DFT results

When a shorted capacitor of polar (Pca21) ZrO2 (001) between Ti-ended TiN(111) electrodes (8 cation planes thick, rock-salt TiN strained to fit the film, abrupt single-domain model, polarization counted from cubic fluorite, with 1/2 O removed and 1/2 F added for each outermost cation at its top interface, polarized away from the top interface, at the interface that the polarization points away from) is calculated with r2SCAN+rVV10 (remark: not checked against measurements), the areal density of contacts from the film's O to the electrode's Ti is 11.3 per nm², the shortest length of contacts from the film's O to the electrode's Ti is 2.01 Å, the mean length of contacts from the film's O to the electrode's Ti is 2.09 Å, the areal density of contacts from the film's F to the electrode's Ti is 7.5 per nm², the shortest length of contacts from the film's F to the electrode's Ti is 2.03 Å and the mean length of contacts from the film's F to the electrode's Ti is 2.24 Å.